Simulation summary

- decomposition of surface-bound WO₂I₂ to surface-bound WOI₂ and oxygen adatom on W(110): rev-vdW-DF2 W-O distance in the transition state (breaking bond) 2.48 Å, magnitude of the transition state's imaginary frequency (rigid slab) 54 cm-1, net Bader charge on the adsorbate in the transition state -1.95 e, zero-point correction to the forward barrier -0.04 eV